Q: What does r2SCANh give for Ca3LiN4Nb in P-1?
A: The net spin moment is 0.0 Bohr magnetons per atom.

Q: What does r2SCAN give for LiMgN in P4/nmm?
A: The electronic contribution to the dielectric constant is 5.04, the minimum optical phonon frequency at q = 0 is -129 cm^-1 and the highest Γ-point phonon frequency including LO–TO splitting is 717 cm^-1.

Q: What does HSE06 give for OSn in Pbca?
A: The net spin moment is 0.0 Bohr magnetons per atom.

Q: What does r2SCAN give for PtBe in P4/mmm?
A: The net spin moment is 0.0 Bohr magnetons per atom.

Task: estimate the r2SCAN, initial state alone result for LaP2Rh2 in P4/nmm (element: Rh).
Answer: average Rh 3d5/2 binding energy in the initial-state approximation 307.11 eV and initial-state ΔEB of Rh 3d5/2 (max − min over sites) 0.11 eV

Task: estimate the HSE06 result for ClOTb in R-3m (remark: 4f levels left out).
Answer: calculated smallest direct band-gap energy Eg,dir 6.20 eV

Q: What does r2SCAN+rVV10 give for AuLiNa2Te2 in C2/c?
A: The crystal density is 4.97 g cm⁻³, the energy relative to the most stable decomposition products is 33 meV atom⁻¹ and the E_coh is 2.96 eV atom⁻¹.

Task: estimate the r2SCAN result for Al2As3In in Imm2.
Answer: electronic contribution to the dielectric constant 9.19

Q: What does PBEsol give for HgNa in I4/mmm (wavelength: 800, thickness: 10)?
A: The minimum plasma energy over polarizations is 5.17 eV, the median-to-maximum ratio of the plasma frequencies along the three principal axes is 1, the spectral width of the transparent region above the lowest plasmon frequency is 0.00 eV, the reflectance at 800 nm is 91 %, the Q_LSP (−ε′/ε″) at 800 nm is 4.95 and the CIELAB lightness is 76.

Q: What does an independent-particle absorption spectrum (r2SCAN, shifted to HSE06's gap) give for KCuThSe3 in Cmcm (gap: HSE06, wavelength: 589, thickness: 500)?
A: The calculated offset of the absorption edge above Eg is 0.44 eV, the spread in the absorption edge across light polarizations is 0.37 eV, the absorption coefficient at 589 nm is 0.00 per μm, the photovoltaic efficiency limit for an absorber thickness of 500 nm is 4.9 %, the real refractive index (589 nm) is 2.59 and the birefringence (λ = 589 nm) is 0.302.

Q: What does r2SCAN+rVV10 give for Li2InSb in Fm-3m?
A: The formation energy from the elements is -0.4 eV atom⁻¹.

Q: What does HSE06 give for CaNb2O6 in P-31m?
A: The calculated smallest direct band-gap energy Eg,dir is 5.27 eV, the crystal density is 4.47 g cm⁻³ and the energy relative to the most stable decomposition products is 32 meV atom⁻¹.
In the lab, CaNb2O6 (fersmite, Pbcn) shows a density of 4.79 g/cm³ (natural mineral, about 6 wt% rare-earth oxides and 2 wt% TiO2).